formula & case & method & remark & reactant adsorption energy (negative if bound) [eV] & energy of reaction for infinitely separated reactants and products [eV] & energy of reaction from infinitely separated reactants to surface-bound products prior to desorption [eV] & desorption energy of the gas-phase product [eV] \\
\hline
Ge(111), with one H on each top Ge atom & etch step (*Ge)GeCl3 + H2O(g) → *GeH + GeCl3(OH)(g) (H2O breaking the last Ge-Ge back bond), 1.25 nm² cell & RPBE//r2SCAN+rVV10 & not checked against measurements & 0.03 & 0.25 & 0.43 & -0.18 \\